Calculations on a C atom (bonded to 3 H and C; 1.8 Å above the adsorbate-free surface's top heavy atom) of intact adsorbed acetylacetone (enol) on α-Al₂O₃(0001) after hydroxylation, with 5.1 OH/nm² in terminal and 5.1 OH/nm² in bridging positions (adsorbed at a surface density of 0.73 × 10¹⁴ per cm²) with PBEsol ΔSCF on r2SCAN+rVV10 geometries (remark: not checked against measurements; a bond of the surface opens) yield a C 1s CLS (zero at C attached to 3 H and C in gas-phase acacH, with a heavy-atom bond length of 1.50 Å) of 0.33 eV.
Calculations on a C atom (bonded to 2 H, N and C) of intact adsorbed (3-aminopropyl)triethoxysilane on Ru(0001) surface with a 1/4 ML p(2×2) oxygen adlayer in hcp hollow sites (adsorbed at a surface density of 0.57 × 10¹⁴ per cm²) with PBEsol ΔSCF on r2SCAN+rVV10 geometries (remark: not checked against measurements) yield a core-level C 1s binding-energy shift (relative to C bonded to 2 H, N and C in gaseous APTES, after adding the adsorbate-free surface's work function) of 0.19 eV.
With PBEsol ΔSCF on r2SCAN+rVV10 geometries, we obtain for a C atom (in C12H34HfN4; bonded to 3 H and N; C-N 1.45 Å) of reacted Hf(NEtMe)4 (turned into C12H34HfN4 (with H2 from the slab, on O)) on low-cristobalite SiO₂ (101) facet terminated by single silanols at 4.9/nm² (adsorbed at a surface density of 0.61 × 10¹⁴ per cm²) (remark: not checked against measurements; other products may be lower) a core-level C 1s binding-energy shift relative to C bonded to 3 H and N in gaseous Hf(NEtMe)4, a mean over 4 such atoms of 1.27 eV.
With RPBE ΔSCF on r2SCAN+rVV10 geometries, we obtain for a C atom (in C4H10N; bonded to 3 H and C; C-C 1.51 Å) of reacted Hf(NEt2)4 (split into C12H30HfN3 (on O) and C4H10N (on Mo)) on Mo(110)-(2×1) with 0.5 ML of O in threefold hollow sites (adsorbed at a surface density of 0.55 × 10¹⁴ per cm²) (remark: not checked against measurements; other products may be lower) a core-level C 1s binding-energy shift (relative to C bonded to 3 H and C in gaseous Hf(NEt2)4, after adding the adsorbate-free surface's work function) of -0.54 eV.
Calculations on a C atom (bonded to 3 Si at 1.88 to 1.90 Å and 1 P at 1.89 Å; bonded to the added P; 1.3 Å into the 4H-SiC from the interface at the Si face (0001) of 4H-SiC) at a C dangling bond (backed by three C, a C on a Si site of the top layer) with P in place of the C (charge 0; 0.6 Å into the 4H-SiC from the interface at the Si face (0001) of 4H-SiC) in a stack of 4H-SiC with SiO₂ films on its polar faces (model 4) with HSE06 ΔSCF (remark: atoms' shifts narrowly missed their lab check; one small model of the interface) yield a C 1s core-level shift relative to the same atom in the defect-free structure of -0.29 eV.
With PBEsol ΔSCF on r2SCAN+rVV10 geometries, we obtain for a C atom (in C2H5O; bonded to 2 H, O and C) of reacted Si(OEt)4 (split into C6H15O3Si (on Hf and O) and C2H5O (on Hf)) on F-terminated monoclinic HfO₂(001) (7.6 bridging F/nm²) (adsorbed at a surface density of 0.95 × 10¹⁴ per cm²) (remark: not checked against measurements; one of several forms of this termination; the surface is metastable, as it has a lower form; other products may be lower) a core-level C 1s binding-energy shift relative to C bonded to 2 H, O and C in gaseous Si(OEt)4 of -0.53 eV.
With RPBE ΔSCF on r2SCAN+rVV10 geometries, we obtain for a C atom (bonded to H and 2 C, and to W of the surface; one of 2 alike) of intact adsorbed Pt(MeCp)Me3 on bare W(110) (coverage 0.88 per nm²) (remark: not checked against measurements; partly dissociated, with a bond stretched by over 18%; at best metastable, as a reacted form is lower) a core-level C 1s binding-energy shift (relative to C bonded to H, 2 C and Pt in gaseous Pt(MeCp)Me3, C-C 1.43 Å, C-Pt 2.33 Å, after adding the adsorbate-free surface's work function) of -1.55 eV.
With PBEsol ΔSCF on r2SCAN+rVV10 geometries, we obtain for a C atom (bonded to 3 H and N; one of 2 alike) of intact adsorbed Me2NNH2 on clean Cu(111) (adsorbed at a surface density of 1.14 × 10¹⁴ per cm²) (remark: not checked against measurements; the hole is probably overscreened in this small cell) a core-level C 1s binding-energy shift (relative to C bonded to 3 H and N in gaseous Me2NNH2, a mean over 2 such atoms, after adding the adsorbate-free surface's work function) of -0.21 eV.
With PBEsol ΔSCF on r2SCAN geometries, we obtain for the point defect Ni_C in diamond (carbon) (charge +2, atom: C with 3 C at 1.50 Å and 1 Ni at 1.77 Å, 1.8 Å from the defect) (remark: such values missed their lab check; one k-point can split like atoms by about 0.3 eV; less sure, as charge may have moved towards the hole) a C 1s core-level shift (CLS) referenced to the ideal bulk crystal of 1.20 eV.